According to vdW-DF3-opt2, a (100) film of YPdAs (about 14 Å thick (on the ordered crystal's own axes), with Sc for the outermost Y) has a density of states within about 0.2 eV of the Fermi level of 0.286 states/eV per atom.
At the HSE06 level, monoclinic Co2Pt [#12] shows a calculated band gap of 0.00 eV.
At the BEEF-vdW level, monoclinic Mo2VSe5Te [#8] (remark: doubtful: it includes the strain energy of another functional's geometry) shows a formation energy of -0.55 eV/atom.
At the r²SCAN+rVV10 level, a (110) slab of monoclinic YMoN3 [#11] (11.9 Å slab) shows a surface energy of 1.12 J/m2.
According to MS1, InVO4-I has a calculated widest gap near the Fermi level of 3.498 eV and a calculated gap between filled and empty levels of 3.498 eV.
According to PBEsol, a P_N center (site 1 of 2) in triclinic Zr4N3 [#2] (sublattice concentration 1/12) has a substitution energy of 2.63 eV.
According to r2SCAN, a (100) slab of tetragonal YbNi2B2C [#139] (3.5 Å slab) has a work function of 4.00 eV.
According to PET-OMAD-S (machine-learned potential), tetragonal Pt2Cu3 [#84] has a shear modulus (Hill average) of 55.21 GPa, a Young's modulus (Hill average) of 151.2 GPa, an elastic constant C11 of 249.4 GPa, an elastic constant C12 of 156.5 GPa, an elastic constant C13 of 162.8 GPa and an elastic constant C33 of 268.9 GPa.
According to PET-MAD-S 1.6 (machine-learned potential), BaSr3Pd2Ag6Ga8 [Fmm2] has a bulk modulus of 61 GPa.
According to HSE06, rhombohedral MgRh4Zn3 [#166] has a density of states within about 0.4 eV of the Fermi level of 0.420 states/eV per atom.
At the AM05 level, Ga substituting for Sn (site 1 of 3) in PdSn5 [Fmmm] (1 in 20) shows a density of states within about 0.4 eV of the Fermi level of 0.430 states/eV per atom.
According to r2SCAN, a (11-20) slab of trigonal HfTiN [#156] (6.2 Å slab) has a surface energy of 2.43 J/m2.